Computed values

1. orthorhombic Ba4CaMo3O12 (Immm, No. 71): r²SCAN+U single-crystal elastic constant C11 291 GPa, single-crystal elastic constant C12 74.9 GPa, single-crystal elastic constant C13 78.9 GPa, single-crystal elastic constant C22 275 GPa, single-crystal elastic constant C23 74.3 GPa, single-crystal elastic constant C33 283 GPa
2. monoclinic Hf7As4 (C2/m, No. 12): DFT (r2SCAN) single-crystal elastic constant C46 9.4 GPa